## Ag3Cu3In2 (space group Pmm2)
DFT (LDA) results
formation energy: 0.00 eV/atom

## rock-salt ZnO (space group Fm-3m)
SevenNet-0+D3(BJ) (machine-learned potential) results
formation energy: -1.39 eV/atom
lab value: ZnO (P63mc): formation enthalpy -85 kcal/mol (298 K)

## CoNi3Si8 (space group Cmmm, No. 65)
DFT (PBE) results
remark: doubtful: it includes the strain energy of another functional's geometry
formation energy: -0.39 eV/atom

## Li6AsO5Cl (space group F-43m)
rSCAN results
formation energy: -2.01 eV/atom

## MgCdZn3S5 (space group R3m, No. 160)
PET-MAD-S 1.6 (machine-learned potential) results
formation energy: -1.09 eV/atom

## AgTaO3 (space group R-3c)
DFT (LDA) results
formation energy: -2.38 eV/atom

## Pt2GeSi (space group P4mm, No. 99)
PET-OMat-S (machine-learned potential) results
formation energy: -0.47 eV/atom

## MnCo7 (space group P4/mmm, No. 123)
DFT (PBEsol) results
formation energy: 0.06 eV/atom

## Ru2RhPt (space group P3m1, No. 156)
SevenNet-0 (machine-learned potential) results
formation energy: 0.06 eV/atom

## GeSnSeTe (space group P-6m2, No. 187)
DFT (LDA) results
remark: doubtful: it includes the strain energy of another functional's geometry
formation energy: -0.07 eV/atom

## Ru2Ag2AlAs (space group P4mm, No. 99)
PET-OMAD-S (machine-learned potential) results
formation energy: 0.03 eV/atom

## BaTe3 (space group P-421m, No. 113)
DFT (r2SCAN) results
remark: doubtful: it includes the strain energy of another functional's geometry
formation energy: -1.02 eV/atom

## Pb3HfZr2O9 (space group P4/mmm, No. 123)
DFT (PBE) results
formation energy: -2.49 eV/atom

## SiCO4 (space group P2, No. 3)
PBEsol+D3(BJ) results
remark: doubtful: it includes the strain energy of another functional's geometry
formation energy: -1.85 eV/atom

## orthorhombic tridymite (SiO2) (space group C2221, No. 20)
DFT (PBEsol) results
remark: doubtful: it includes the strain energy of another functional's geometry
formation energy: -2.88 eV/atom
lab value: SiO2 (α-quartz, P3121): formation enthalpy -911 kJ/mol, or -3.15 eV/atom (298 K)

## FePt2Ni (space group P-6m2, No. 187)
SevenNet-l3i5 (machine-learned potential) results
formation energy: -0.02 eV/atom

## ZnIn2GeO6 (space group P-6m2, No. 187)
DFT (r2SCAN) results
formation energy: -1.63 eV/atom

## InGaNAs (space group P3m1, No. 156)
DFT (r2SCAN) results
remark: doubtful: it includes the strain energy of another functional's geometry
formation energy: -0.09 eV/atom

## PdPtSi (space group P-62m, No. 189)
vdW-DF results
remark: doubtful: it includes the strain energy of another functional's geometry
formation energy: -0.47 eV/atom

## CuBiOCl2 (space group Cmcm, No. 63)
MS2 results
remark: doubtful: it includes the strain energy of another functional's geometry
formation energy: -0.72 eV/atom

## BiSb (space group R3m, No. 160)
DFT (PBE) results
formation energy: -0.01 eV/atom

## Hf2N2O (space group P-1, No. 2)
SevenNet-l3i5+D3(BJ) (machine-learned potential) results
formation energy: -2.28 eV/atom

## Ge3Si8C3 (space group Cm, No. 8)
PBE+D3(BJ) results
formation energy: 0.41 eV/atom

## Sr2MnB6O12 (space group R-3)
PBE+U results
formation energy: -2.95 eV/atom